Computed values

- C16H28Cl2Pt (#2): r2SCAN+rVV10 m_h* (∥ a) 8.5 m₀